Computed values

[HSE06] orthorhombic Al6 Co1 Ni4 Rh1 in No. 25, neutral point defect Co_Al (next to 6 Al, 2 Co, 4 Ni and 2 Rh), 24 atoms/cell: electronic density of states near the Fermi level (within about 0.4 eV) = 0.234 states/eV per atom, spin polarization near the Fermi level = 7.36 %, maximum atom-resolved spin moment = 2.220 μ_B
[r²SCAN] B2 CoSi: electronic density of states near the Fermi level (within about 0.4 eV) = 0.501 states/eV per atom, spin polarization near the Fermi level = -63.81 %, maximum atom-resolved spin moment = 0.964 μ_B
[GGA-PBEsol] orthorhombic Ga2 La1 Sc2 in No. 69: electronic density of states near the Fermi level (within about 0.4 eV) = 1.029 states/eV per atom
[GGA-PBEsol] tetragonal Ba2 Bi3 Ca4 F2 in No. 139, neutral point defect H_i, 33 atoms/cell: electronic density of states near the Fermi level (within about 0.4 eV) = 0.450 states/eV per atom
[r2SCAN+SOC] orthorhombic In4 Pt1 Sr1 in No. 63: electronic density of states near the Fermi level (within about 0.4 eV) = 0.354 states/eV per atom
[r²SCAN] tetragonal Pd5 Sb1 Sc1 in No. 123: electronic density of states near the Fermi level (within about 0.4 eV) = 0.231 states/eV per atom
[GAM] hexagonal Ba2 Cu1 Zn1 in No. 194, point defect Cd_Cu, sublattice concentration 1/8: electronic density of states near the Fermi level (within about 0.4 eV) = 0.928 states/eV per atom
[LDA] cubic Al1 Mn1 in No. 221: electronic density of states near the Fermi level (within about 0.4 eV) = 0.991 states/eV per atom, spin polarization near the Fermi level = -74.66 %, maximum atom-resolved spin moment = 1.746 μ_B; vs expt.: Al1 Mn1 (τ, P4/mmm): ordered moment = 1.94 μB (for Mn)
[r2SCAN+D3(BJ)] VSiTe in P4/nmm, I substituting for Te, 1 in 8: electronic density of states near the Fermi level (within about 0.4 eV) = 0.571 states/eV per atom
[AM05] tetragonal Br5 I1 Mo1 Rb2 in No. 107: electronic density of states near the Fermi level (within about 0.4 eV) = 0.417 states/eV per atom, spin polarization near the Fermi level = 98.86 %, maximum atom-resolved spin moment = 1.658 μ_B
[r2SCAN+rVV10] cubic Ag1 Mg2 Ni1 in No. 225, point defect Cu_Ag, sublattice concentration 1/8: electronic density of states near the Fermi level (within about 0.4 eV) = 0.406 states/eV per atom
[GGA-PBEsol] triclinic Hf2 O5 S1 Zr2 in No. 1: electronic density of states near the Fermi level (within about 0.4 eV) = 0.376 states/eV per atom
[GGA-PBEsol] triclinic Ag1 Cu1 Pb1 Te3 in No. 1: electronic density of states near the Fermi level (within about 0.4 eV) = 0.510 states/eV per atom, Cu2PbTe3–Ag2PbTe3 mixing energy (Imm2 endmembers as reference) = -0.172 meV/atom
[vdW-DF-cx] tetragonal Cu4 Si4 Y1 Zr1 in No. 123, point defect Fe_Cu, doped with 25% iron: electronic density of states near the Fermi level (within about 0.4 eV) = 0.423 states/eV per atom, spin polarization near the Fermi level = -3.86 %, M_tot per cell = 1.036 μ_B, maximum atom-resolved spin moment = 1.007 μ_B
[r²SCAN] Au6Cu5 in Immm, Ag substituting for Au (next to 5 Au and 6 Cu), 1 in 18 (remark: doubtful: the cells may differ in a second way, such as a distortion that only some of them made, so their differences needn't come from the stated change): electronic density of states near the Fermi level (within about 0.4 eV) = 0.285 states/eV per atom
[GGA-PBEsol] tetragonal Al1 Fe4 Si3 in No. 123: electronic density of states near the Fermi level (within about 0.4 eV) = 0.534 states/eV per atom
[GGA-PBEsol] CoPdPt2Se6 in R-3: electronic density of states near the Fermi level (within about 0.4 eV) = 0.447 states/eV per atom, modulus of rigidity (Hill average) = 25.54 GPa, VRH Young's modulus = 68.06 GPa, elastic stiffness constant C11 = 147.2 GPa, elastic stiffness constant C12 = 68.04 GPa, elastic stiffness constant C13 = 45.58 GPa
[r²SCAN] cubic B1 Mg2 Pt6 in No. 225, point defect Cd_Mg, sublattice concentration 1/8: electronic density of states near the Fermi level (within about 0.4 eV) = 0.470 states/eV per atom
[r2SCAN-L] tetragonal Hf5 Te4 in No. 87, point defect Pt_Hf (12-fold site), doped with 4% platinum: electronic density of states near the Fermi level (within about 0.4 eV) = 0.576 states/eV per atom
[GGA-PBEsol] Ti6V6Mn2Cu in Fmmm: electronic density of states near the Fermi level (within about 0.4 eV) = 1.260 states/eV per atom, modulus of rigidity (Hill average) = 49.36 GPa, VRH Young's modulus = 134.5 GPa, ω_max(Γ) of the simulation cell = 287.9 cm-1, Ti2V2Mn–Ti2V2Cu mixing energy (I4/mmm endmembers as reference) = 2.931 meV/atom, VRH Poisson's ratio = 0.363
[r2SCAN+rVV10] triclinic Hf6 Ir5 Rh1 in No. 2: electronic density of states near the Fermi level (within about 0.4 eV) = 0.441 states/eV per atom
[GGA-PBEsol] La2Rh4AuAs3 in P-4m2, neutral As vacancy (4-fold site), 30-atom cell: electronic density of states near the Fermi level (within about 0.4 eV) = 0.635 states/eV per atom
[r2SCAN+D3(BJ)] orthorhombic Au5 Mg1 Pd2 in No. 55, neutral point defect Au_Pd, 32 atoms/cell: electronic density of states near the Fermi level (within about 0.4 eV) = 0.250 states/eV per atom
[MS1] Nb2ZnAl3 in P63/mmc, Ni substituting for Zn, 1 in 6: electronic density of states near the Fermi level (within about 0.4 eV) = 0.328 states/eV per atom
[GGA-PBEsol] rhombohedral O1 Pb4 S7 in No. 146: electronic density of states near the Fermi level (within about 0.4 eV) = 0.426 states/eV per atom
[r²SCAN] orthorhombic Co6 P6 Ti2 Zr1 in No. 69: electronic density of states near the Fermi level (within about 0.4 eV) = 0.437 states/eV per atom, spin polarization near the Fermi level = 1.60 %, maximum atom-resolved spin moment = 0.645 μ_B, ZrCo2P2–TiCo2P2 mixing energy (I4/mmm endmembers as reference) = 4.244 meV/atom
[HSE06] cubic Au1 Bi1 Sr1 in No. 216, neutral point defect Bi_Au, 24 atoms/cell: electronic density of states near the Fermi level (within about 0.4 eV) = 0.247 states/eV per atom
[HSE03] BaZnSn in P63/mmc, Ga substituting for Zn, 1 in 8: electronic density of states near the Fermi level (within about 0.4 eV) = 0.330 states/eV per atom
[r2SCAN+SOC] trigonal As2 C2 Hf3 V1 in No. 156, neutral vanadium-on-Hf antisite (site 2 of 3), 32 atoms/cell: electronic density of states near the Fermi level (within about 0.4 eV) = 0.420 states/eV per atom
[r²SCAN] tetragonal Fe1 Mn2 Si1 in No. 139, point defect As_Si, sublattice concentration 1/8 (remark: doubtful): electronic density of states near the Fermi level (within about 0.4 eV) = 0.618 states/eV per atom, spin polarization near the Fermi level = 67.98 %, M_tot per cell = 17.86 μ_B, maximum atom-resolved spin moment = 2.935 μ_B
[HSE06] FeCo7Ni2 in P3m1: electronic density of states near the Fermi level (within about 0.4 eV) = 0.379 states/eV per atom, spin polarization near the Fermi level = -42.06 %, maximum atom-resolved spin moment = 3.138 μ_B
[GGA-PBEsol] Sc2AlSi2 in P4/mbm: electronic density of states near the Fermi level (within about 0.4 eV) = 0.380 states/eV per atom, modulus of rigidity (Hill average) = 79.52 GPa, VRH Young's modulus = 191.7 GPa, elastic stiffness constant C11 = 194.6 GPa, elastic stiffness constant C12 = 72.46 GPa, elastic stiffness constant C13 = 66.26 GPa